Calculated properties

Task: estimate the r²SCAN+rVV10 result for IrCo4Al5 (Cmmm).
Answer: theoretical E_gap 0.00 eV

Q: What does TM give for Hf substituting for Cu in Cu2CdGeTe4 (I-42m) (1 in 8)?
A: The theoretical largest gap near EF is 0.219 eV and the theoretical ε(lowest unoccupied) − ε(highest occupied) is 0.000 eV.

Task: estimate the DFT-PBEsol result for the (10-11) surface of Mg2Rh3Ge2 (R-3m) (3.6 Å film).
Answer: theoretical E_gap 0.00 eV

Task: estimate the r²SCAN+SOC result for Co substituting for Cu in HfTiAuCu (P4mm) (12.5% Co).
Answer: density of states within about 0.4 eV of the Fermi energy 0.581 states/eV per atom

Task: estimate the DFT-PBEsol result for Ta11NbSe48I4 (P2).
Answer: average volume per atom 26.2 A^3/atom

Q: What does r²SCAN+D3(BJ)-ATM give for a neutral Na interstitial in Na2LiIrCl6 (R3) (40-atom cell, from the pure elements)?
A: The energy of formation is -1.03 eV.

Q: What does DFT-r2SCAN give for the Zn_Pt defect (site 1 of 3) in La2Pt4CuSi3 (C222) (1 out of 12)?
A: The density of states within about 0.4 eV of the Fermi energy is 0.440 states/eV per atom.

Task: estimate the DFT-HSE06 result for the (001) face of In8GaBi2 (Immm) (film thickness 8.1 Å) (remark: doubtful: it includes the strain energy of another functional's geometry).
Answer: surface formation energy 0.43 J m⁻²

Q: What does DD-RSH-CAM give for Ba2LaAcO4I2 (Amm2)?
A: The theoretical E_gap is 5.60 eV.

Q: What does DFT-r2SCAN give for a (100)-cut slab of Pd2Au3In2 (ca. 9 Å thick, in the ordered crystal's own setting, outermost Pd sites occupied by Sn) (remark: doubtful)?
A: The density of states within about 0.2 eV of the Fermi energy is 0.383 states/eV per atom.

Q: What does DFT-HSE06 give for the (110) surface of SrCa2Zn3 (P4/mmm) (5.2 Å film)?
A: The theoretical E_gap is 0.00 eV.

Q: What does TM give for the (11-20) face of MoCoNi (P3m1) (film thickness 6.5 Å) (remark: doubtful: it includes the strain energy of another functional's geometry)?
A: The surface formation energy is 2.71 J m⁻².

Q: What does DFT-r2SCAN give for the (110) face of Fr3Bi (Fm-3m) (film thickness 9.9 Å)?
A: The surface formation energy is 0.20 J m⁻².

Q: What does DFT-PBEsol give for the (11-20) face of Cd2Zn3STe4 (R3m) (film thickness 6.5 Å)?
A: The surface formation energy is 0.24 J m⁻².

Q: What does DFT-PBEsol give for TaWN (P31m) (remark: without LO-TO splitting)?
A: The top zone-centre optical mode is 670 1/cm.

Task: estimate the BEEF-vdW result for Ag substituting for Ni in BaNiSnGe2 (I4mm) (1 in 5).
Answer: density of states within about 0.4 eV of the Fermi energy 0.404 states/eV per atom

Q: What does DFT-HSE06 give for a (001)-cut slab of MoIrAl (film thickness ca. 11 Å, Miller–Bravais indices {10-10} in the hexagonal parent, Ge substitution at the outermost Al positions)?
A: The density of states within about 0.2 eV of the Fermi energy is 0.334 states/eV per atom.

Q: What does rev-vdW-DF2 give for the (001) face of rock-salt SrPo (film thickness 10.1 Å) (remark: doubtful: it includes the strain energy of another functional's geometry)?
A: The surface formation energy is 0.40 J m⁻².

Task: estimate the PET-OMAD-S (machine-learned potential) result for Ag2GeS3 (Imm2).
Answer: formation energy from the elements -0.22 eV per atom
In the lab, Ag2GeS3 (Cmc21) shows a formation enthalpy of -0.342 eV/atom (298 K, EMF).

Q: What does DFT-PBEsol give for In substituting for Cd (site 7 of 8) in Cd8SSe7 (P3m1) (1 in 24)?
A: The ΔE_sub is 0.72 eV.

Q: What does r²SCAN+rVV10 give for an atomically thin sheet of Mn2GeBr6 (C2/m) (1 layer thick)?
A: The net magnetization is 1.11 μB per atom.

Q: What does r²SCAN+D4+SOC give for BaSrBiAt (R3m) (remark: doubtful: it includes the strain energy of another functional's geometry)?
A: The formation energy from the elements is -1.37 eV per atom.

Task: estimate the DFT-r2SCAN result for SrAg2GeS4 (Pmn21).
Answer: directional harmonic mean hole mass ⟨1/mh*⟩⁻¹ 0.874 m0

Task: estimate the HSEsol result for a (10-10)-cut slab of Pd2Ga2Al (ca. 11 Å thick, in the ordered crystal's own setting, outermost Ga sites occupied by Zn).
Answer: theoretical E_gap 0.00 eV